DFT results

crystal	space group	case	theory	remark	result
cubic boron phosphide	F$\bar{4}$3m	antiphase domain boundary on (110)	DFT (r2SCAN)	not checked against measurements	fault energy 567 mJ/m²
the aqueous equilibrium [In(NH2OH)2(H2O)4]³⁺ + NH2OH ⇌ [In(NH2OH)3(H2O)3]³⁺ + H2O	-	ligand, in any protonation state: hydroxylamine	r²SCAN-D4/SMD//B3LYP-D4 with 12 explicit outer waters	the same calculation in ωB97M-V/SMD missed its lab check; the method's mean absolute error on like measurements is 1.9 log units	log10 of the binding constant at 25 °C 2.2
SiO$_{2}$ on (001)-oriented Si$_{0.75}$Ge$_{0.25}$ strained to match the silicon lattice	-	Si atom (bonded to 3 Si at 2.36 to 2.62 Å and 1 Ge at 2.41 Å; 2.2 Å from the defect's centre; 3.3 Å into the Si0.75Ge0.25 from the interface) at a Si vacancy (charge -2; 4.8 Å into the Si0.75Ge0.25 from the interface) in a stack	hybrid DFT (HSE06)	one small model of the interface; the alloy is an ordered stand-in	intrinsic-atomic-orbital (IAO) charge of Si (ground state) -0.10 e
amorphous InGaZnO4	-	O atom (neighbours Ga at 1.85 Å (which has 4 O), Ga at 1.89 Å (4 O), Zn at 1.93 Å (4 O); 3.27 Å from the defect) at an O vacancy (charge +2; the missing O was bonded to 2 In and 1 Zn; nearest metals In at 2.2 Å, Ga at 2.4 Å, Zn at 2.7 Å, Ga at 3.0 Å and In at 3.0 Å)	LAK with a full core hole on r²SCAN geometries	such values missed their lab check; a learned potential made the glass	shift of the onset of the O K-edge absorption (relative to the same atom without the defect) -0.08 eV; shift of the centroid of the O K-edge absorption (relative to the same atom without the defect) 0.13 eV
wurtzite gallium nitride	P6$_{3}$mc	Ir interstitial (Ir$_{i}$), total magnetic moment 0 μB for q = +3 and 1 μB for q = +2, metastable configuration at q = +2	HISS	one charge is never the lowest (negative U); such values missed their lab check	vertical emission energy if radiative (electron capture at charge +3) 0.93 eV; vertical photoionization energy (electron release from charge +2) 3.24 eV; vertical emission energy if radiative (hole capture at charge +2) 0.82 eV; vertical photoionization energy (hole release from charge +3) 3.13 eV
amorphous 2:3:1 indium-gallium-zinc oxide	-	Ga atom (neighbours O at 1.86, 1.91, 1.93 and 2.16 Å; nearest metal Ga at 2.96 Å; 1.78 Å from the defect) with the most spin in its sphere at an O vacancy (charge +1; the missing O was bonded to 1 In, 2 Ga and 1 Zn; nearest metals Ga at 1.8 Å, Ga at 2.3 Å, In at 2.3 Å, Zn at 2.8 Å and Ga at 3.4 Å)	DFT (r2SCAN)	a learned potential made the glass; this form is never the stable one in HSE06	net s spin on the atom (in its PAW sphere) 0.082 electrons; net p spin on the atom (in its PAW sphere) 0.092 electrons; net d spin on the atom (in its PAW sphere) 0.009 electrons
disordered RuO$_{2}$ on Ru(0001) with an OH density of 3.8 nm⁻² (ruthenium native-oxide model)	-	reaction O-H* + RuO4 → O* and (RuO4·H)*, surface cell area 1.57 nm²	RPBE//r²SCAN+rVV10	not checked against measurements; its electronic state is in doubt; one patch of a glass that a learned potential made; other bonds change too	reaction energy (from the separated reactants to the adsorbed products) 1.44 eV
amorphous WO$_{3}$, OH coverage 4.1 nm⁻² (native WOx model)	-	reaction [C4H9O3P]H* + Ru(EtCp)2 → [C4H9O3P]Ru(EtCp)* + EtCpH (Ru(EtCp)2 = bis(ethylcyclopentadienyl)ruthenium) at a full inhibitor layer of butylphosphonic acid (bound by BuPO3H2 + OH* → PC4H10O3* + H2O; 1.4 per nm²), less one molecule per cell,, surface cell area 1.46 nm², p = 10 Pa	transition-state theory on optB88-vdW//r²SCAN+rVV10	not checked against measurements; one patch of a glass that a learned potential made; the product can fall back, so it assumes a further step that takes 1 s; with estimated vibrations	log10 of the net rate per site in s⁻¹, ignoring competing reactions (150 °C) -15.0; log10 of the net rate per site in s⁻¹, ignoring competing reactions (250 °C) -11.7; log10 of the net rate per site in s⁻¹, ignoring competing reactions (350 °C) -8.6
cubic ruthenium monosilicide	Pm$\bar{3}$m	randomly distributed O interstitials, 2.8 defects per 100 lattice sites	LDA on PBEsol geometries	-	density of states at the Fermi level 0.19 states/(eV atom)
β-Si3N4(0001) with 6.0 NH2 and 6.0 NH per nm²	-	reaction N-H* + AlMe3 → N-AlMe2* + CH4 (first ligand exchange), 1.50 nm² cell	r²SCAN+rVV10	-	H-C distance at the transition state (a bond that the reaction forms) 1.44 Å; Al-N distance at the transition state (a bond that the reaction forms) 1.91 Å; N-H distance at the transition state (a bond that the reaction breaks) 1.35 Å; Al-C distance at the transition state (a bond that the reaction breaks) 2.18 Å; lower bound on the transition state's imaginary frequency 1374 cm-1
vacancy-compensated Gd-doped Pca2₁ Hf$_{0.5}$Zr$_{0.5}$O$_{2}$, Gd on 12.5% of cation sites and vacancies on 3.12% of O sites	-	(111) film, biaxial strain ε = -2%, one quasi-random cation arrangement in a Hf$_{14}$Zr$_{14}$Gd$_{4}$O$_{62}$ cell	DFT (LDA)	not checked against measurements	lattice constant a 5.163 Å; lattice constant b 5.018 Å; lattice constant c 5.075 Å
gas-phase reaction WHCl5 → WCl5 + H	-	-	a collision-limit estimate on r²SCAN-D4//PBE0-D3(BJ)	not checked against measurements; spin-orbit coupling is treated only roughly	log10 of an upper bound on the high-pressure rate constant in s⁻¹ (200 °C) -0.3; log10 of an upper bound on the high-pressure rate constant in s⁻¹ (300 °C) 2.5; log10 of an upper bound on the high-pressure rate constant in s⁻¹ (400 °C) 4.5
the gas-phase dissociative electron attachment e⁻ + SiHBr2I → SiBr2I⁻ + H	-	-	B2GP-PLYP-D3(BJ)//ωB97X-D3(BJ)	not checked against measurements	thermochemical threshold energy at 0 K 0.45 eV
N(Si)2(Ga) dangling-bond defect near the interfaces of Si$_{3}$N$_{4}$ with the polar faces of GaN	-	1.3 Å into the amorphous Si3N4 from interface 1, the Ga face, (0001), of GaN against Si3N4, total charge 0, reaction: N-H + H′2 → N-H′ + HH′	HISS + transition-state theory with a kT/h prefactor	one path at one site in one model; an end point may not be fully relaxed; more than one step, with one saddle converged; not checked against measurements	log10 of the zero-point-corrected forward rate per second (at 125 °C) -1.5; log10 of the zero-point-corrected forward rate per second (at 400 °C) 4.6
amorphous 2:1:3 indium-gallium-zinc oxide	-	In atom (bonded to 6 O; 3.48 Å from the defect) at an O vacancy holding two H (charge 0; as two H on metals; the missing O was bonded to 1 In and 2 Zn; nearest metals Zn at 2.2 Å, In at 2.2 Å, Zn at 2.4 Å, In at 2.9 Å and Zn at 3.2 Å)	DFT (r2SCAN)	not checked against measurements; a learned potential made the glass; with the core hole its sign may differ	initial-state In 1s binding-energy shift (relative to its element's mean in the defect-free film) 0.09 eV; initial-state In 1s binding-energy shift (relative to the same atom without the defect) 0.09 eV
the Wulff shape of brookite (Pbca) TiO2	-	long axis a, with water at a chemical potential of -1.0 eV from a free molecule's energy at 0 K, built from the faces (001), (010), (100), (111), (210)	r²SCAN+rVV10	not checked against measurements	area share of the (210) faces 24 %; area share of the (111) faces 33 %; area share of the (001) faces 20 %; area share of the (010) faces 7 %; area share of the (100) faces 16 %
an intermediate of the gas-phase protolysis TaCl5 + N2H4 → Ta(NH2NH)Cl4 + HCl	-	singlet, whose only reacting bonds are the old H-N and the new Ta-N	ωB97M-V//ωB97X-D3(BJ)	not checked against measurements	enthalpy at 298 K relative to the separated reactants -23.1 kJ/mol
h-boron nitride	-	H interstitial adjacent to a B vacancy defect (H$_{i}$–Vac$_{B}$), at the measured lattice, charge -1, spin 1/2, about C2v symmetry, nucleus: B with 3 N at 1.41 to 1.48 Å, 1.41 Å from the atom with the most spin, mean of 2 alike	r²SCAN on HSE06 geometries	-	quadrupole coupling eQVzz/h of ¹¹B 3.48 MHz; net spin on the atom (in its Voronoi cell) 0.011 electrons
reaction HCl* → Cl* + H* on Si-terminated ZrSi2(021) (axes c < a < b)	-	-	RPBE//rev-vdW-DF2	not checked against measurements	reaction energy (each species adsorbed separately) -1.85 eV
4H-SiC(0001) surface with each outermost Si atom capped by a single H	-	reaction Si-H* + MoOCl4 → Si-MoOCl3* + HCl, surface cell area 0.98 nm²	rev-vdW-DF2//r²SCAN+rVV10	not checked against measurements; on the hexagonally stacked one of this polytype's two terraces; the product isn't quite the equation's	reaction energy (from the separated reactants to the separated products) 1.75 eV
the reaction SiF2N(CH3)2* → SiFN(CH3)2* + F* on Si-terminated MnP-type RhSi(011) (axes b < a < c)	-	-	harmonic transition-state theory on optB88-vdW//rev-vdW-DF2	the same calculation in rev-vdW-DF2 missed its lab check on barriers	log10 of the forward rate constant in s⁻¹ (200 °C) 6.0; log10 of the forward rate constant in s⁻¹ (300 °C) 7.2; log10 of the forward rate constant in s⁻¹ (400 °C) 8.0; log10 of the backward rate constant in s⁻¹ (300 °C, per site at unit coverages) 6.3
amorphous SiO2 on amorphous InGaZnO4	-	In atom (bonded to 5 O at 2.02 to 2.25 Å; 2.6 Å from the defect's centre; 1.0 Å into the amorphous InGaZnO4 from the interface) at an O vacancy with added H (charge +2; spin moment 1 μB; 1.4 Å into the amorphous InGaZnO4 from the interface) in a stack	r²SCAN ΔSCF on HSE06 geometries	atoms' shifts narrowly missed their lab check; one small model of the interface; the mean of any spin-split line; includes a wider rearrangement of the stack; atoms move off their sites; the passivant doesn't stay bonded at the defect	core-level In 3d binding-energy shift (relative to the same atom without the defect) 0.22 eV
fluorine at a Σ3 (112)[1$\bar{1}$0] symmetrical tilt grain boundary in face-centered cubic rhodium	-	replacing Rh, 5.65 solute atoms per nm²	PBEsol + Landauer transport	the same calculation in r2SCAN missed its lab check on pure metals' clean boundaries; may not be converged	specific resistance added to the clean boundary's 0.241 fΩ m²; specific resistance 0.627 fΩ m²; mean electron reflection probability 59.0 %; Landauer conductance per area 0.9412 ×10¹⁵ S/m²
the reaction BCl* → B* + Cl* on W(110)	-	-	RPBE//rev-vdW-DF2	-	activation barrier from the adsorbed reactant 0.70 eV